B3LYP-D4/C-PCM with 12 explicit outer waters gives [Fe(C2H8NO)2(OH)2(H2O)2]³⁺ dissolved in water (octahedral, sextet, ligand bound by 2 alcohol OH, protonated at amine N ×2 and coordinated alcohol O ×2; ligand, in any protonation state: ethanolamine) a mean bond length from Fe to the ligand's alcohol OH of 2.117 Å, a mean Fe–O(hydroxido) bond length of 1.921 Å, a d_avg(Fe–OH₂) of 2.136 Å, a number of hydrogen bonds accepted from the solute by outer-shell water molecules of 11 and a number of hydrogen bonds accepted from outer-sphere water molecules of 3.